Calculated properties

Co2Ti3V(PO4)6 (R3) was studied in r2SCAN+U, where its modulus of rigidity equals 58 GPa and its E equals 154 GPa.

Within r²SCAN, ReSi18N30H11 (P1) is found to have a modulus of rigidity of 82 GPa and an E of 195 GPa.

Within r²SCAN, WRe3N (P6_3mc) is found to have a modulus of rigidity of 174 GPa and an E of 454 GPa.

TiNbWAu (P4/nmm) was studied in r²SCAN, where its modulus of rigidity equals 46 GPa and its E equals 129 GPa.

Within r²SCAN, W5Si3-type Cr5Si3 (no spin) is found to have a modulus of rigidity of 147 GPa and an E of 369 GPa.

MnRu3Si4 (P21) was studied in r²SCAN, where its modulus of rigidity equals 106 GPa and its E equals 271 GPa.

Within r²SCAN, Li3MnAl2NbO7 (Pc) is found to have a modulus of rigidity of 97 GPa and an E of 240 GPa.

Th5FePd14 (C2/m) was studied in r²SCAN, where its modulus of rigidity equals 47 GPa and its E equals 128 GPa.

MnAlB4 (P6/mmm) was studied in r²SCAN, where its modulus of rigidity equals 149 GPa and its E equals 352 GPa.

Within r2SCAN+rVV10, LaNdMn2As2Te2 (P2_1/m) is found to have a modulus of rigidity of 31 GPa and an E of 80 GPa.

Fe3CoAl4 (I4/mmm) was studied in r²SCAN, where its modulus of rigidity equals 100 GPa and its E equals 243 GPa.

Within r²SCAN, NiCoSe4 (P2/m) is found to have a modulus of rigidity of 50 GPa and an E of 125 GPa.